{"formula": "bare (100) surface of TiN", "case": "ordered monolayer of the thiol C4H10S (R-SH → RS* + ½ H2, R = butyl), 3.74 molecules per nm², 1 per cell", "xc": "rev-vdW-DF2", "number of gauche defects in the chains [per cell]": 0, "average number of bonds anchoring the adsorbate to the surface [per molecule]": 2, "bond length ⟨r(S_mol–Ti_surf)⟩ [angstrom]": 2.63}
{"formula": "clean Cu(111) single-crystal surface", "case": "ordered monolayer of the carboxylic acid C9H18O2 (R-COOH → RCOO* + ½ H2, R = octyl), 3.64 molecules per nm², 1 per cell", "xc": "rev-vdW-DF2", "number of gauche defects in the chains [per cell]": 0, "average number of bonds anchoring the adsorbate to the surface [per molecule]": 2, "bond length ⟨r(O_mol–Cu_surf)⟩ [angstrom]": 2.00}
{"formula": "bare W(110)", "case": "ordered monolayer of the phosphonic acid C8H19O3P (R-PO(OH)2 → RPO3* + H2, R = octyl), 3.54 molecules per nm², 1 per cell", "xc": "rev-vdW-DF2", "number of gauche defects in the chains [per cell]": 0, "average number of bonds anchoring the adsorbate to the surface [per molecule]": 3, "bond length ⟨r(O_mol–W_surf)⟩ [angstrom]": 2.07}
{"formula": "bare monoclinic HfO2(-111)", "case": "ordered monolayer of the carboxylic acid C12H22O2 (R-COOH → RCOO* + H*, R = undec-10-enyl, H* on a surface anion), 4.58 molecules per nm², 2 per cell", "xc": "rev-vdW-DF2", "number of gauche defects in the chains [per cell]": 0, "average number of bonds anchoring the adsorbate to the surface [per molecule]": 1.5, "bond length ⟨r(O_mol–Hf_surf)⟩ [angstrom]": 2.18}
{"formula": "pristine (0001) face of the α polymorph of Al2O3", "case": "ordered monolayer of the thiol C10H5F17S (R-SH → RS* + H*, R = 1H,1H,2H,2H-perfluorodecyl, H* on a surface anion), 3.41 molecules per nm², 2 per cell", "xc": "rev-vdW-DF2", "number of gauche defects in the chains [per cell]": 1, "average number of bonds anchoring the adsorbate to the surface [per molecule]": 1.5, "bond length ⟨r(S_mol–Al_surf)⟩ [angstrom]": 2.22, "bond length between the molecule's anchoring F atom and the substrate Al [angstrom]": 1.96}
{"formula": "clean Ru(0001) single-crystal surface", "case": "ordered monolayer of the carboxylic acid C13H26O2 (R-COOH → RCOO* + ½ H2, R = dodecyl), 4.54 molecules per nm², 2 per cell", "xc": "rev-vdW-DF2", "number of gauche defects in the chains [per cell]": 0, "average number of bonds anchoring the adsorbate to the surface [per molecule]": 2, "bond length ⟨r(O_mol–Ru_surf)⟩ [angstrom]": 2.10}
{"formula": "clean Mo(110) single-crystal surface", "case": "ordered monolayer of the thiol C12H23F3S (R-SH → RS* + ½ H2, R = 12,12,12-trifluorododecyl), 3.58 molecules per nm², 1 per cell", "xc": "rev-vdW-DF2", "number of gauche defects in the chains [per cell]": 0, "average number of bonds anchoring the adsorbate to the surface [per molecule]": 3, "bond length ⟨r(S_mol–Mo_surf)⟩ [angstrom]": 2.47}
{"formula": "TiO2(101) (anatase, clean surface)", "case": "ordered monolayer of the phosphonic acid C12H27O3P (R-PO(OH)2 → RPO3H* + H*, R = dodecyl, H* on a surface anion), 5.17 molecules per nm², 2 per cell", "xc": "rev-vdW-DF2", "remark": "protons moved, so the layer isn't quite the equation's product", "number of gauche defects in the chains [per cell]": 0, "average number of bonds anchoring the adsorbate to the surface [per molecule]": 1, "bond length ⟨r(O_mol–Ti_surf)⟩ [angstrom]": 2.06}
{"formula": "bare Cu2O(111)", "case": "ordered monolayer of the sulfonic acid C8H18O3S (R-SO3H → RSO3* + H*, R = octyl, H* on a surface anion), 3.23 molecules per nm², 1 per cell", "xc": "rev-vdW-DF2", "remark": "a non-stoichiometric surface may be more stable; includes a rearrangement of the surface", "number of gauche defects in the chains [per cell]": 0, "average number of bonds anchoring the adsorbate to the surface [per molecule]": 1, "bond length between the molecule's anchoring O atom and the substrate Cu [angstrom]": 1.86}